- ordered GaTe0.25Se0.75 (Pm, monoclinic): MS-B86bl (remark: doubtful: it includes the strain energy of another functional's geometry) ΔE_mix vs. R3m GaSe and R3m GaTe 13.46 meV/atom